Calculated properties

| crystal | case | theory | result |
|---|---|---|---|
| gas-phase ligand exchange Ir(acac)(CO)2 + Al(C2H5)3 → Ir(C2H5)(CO)2 + Al(C2H5)2(acac) | acac: acetylacetonate | ωB97M-V//ωB97X-D3(BJ) | Eckart tunnelling correction κ for the highest-energy TS at 100 °C 1; Eckart tunnelling correction κ for the highest-energy TS at 200 °C 1; Eckart tunnelling correction κ for the highest-energy TS at 300 °C 1; Eckart tunnelling correction κ for the highest-energy TS at 400 °C 1 |
| formation of WO2Cl and SiH3Cl from WO2Cl2 and SiH3 via gas-phase abstraction | - | ωB97M-V//ωB97X-D3(BJ) | Eckart tunnelling correction κ for the highest-energy TS at 100 °C 1; Eckart tunnelling correction κ for the highest-energy TS at 200 °C 1; Eckart tunnelling correction κ for the highest-energy TS at 300 °C 1; Eckart tunnelling correction κ for the highest-energy TS at 400 °C 1 |
| gas-phase oxidative-addition pathway from RhCl(CO) + HCl to RhHCl2(CO) | - | ωB97M-V//ωB97X-D3(BJ) | triplet-path quantum tunneling correction factor (Eckart method, highest TS, T = 100 °C) 1.4; triplet-path quantum tunneling correction factor (Eckart method, highest TS, T = 200 °C) 1.2; triplet-path quantum tunneling correction factor (Eckart method, highest TS, T = 300 °C) 1.1; triplet-path quantum tunneling correction factor (Eckart method, highest TS, T = 400 °C) 1.1 |
| gas-phase reaction Al(CH3CH(CH3)O)(CH3)2 + cyclo[NHSiH2NHSiH2] → Al(NHSiH2NHSiH2CH3)(CH3CH(CH3)O)(CH3) | second reactant: a molecular model of a silazane ring of two Si; surface modeled: silicon nitride | ωB97M-V//ωB97X-D3(BJ) | Eckart tunnelling correction κ for the highest-energy TS at 100 °C 1; Eckart tunnelling correction κ for the highest-energy TS at 200 °C 1; Eckart tunnelling correction κ for the highest-energy TS at 300 °C 1; Eckart tunnelling correction κ for the highest-energy TS at 400 °C 1 |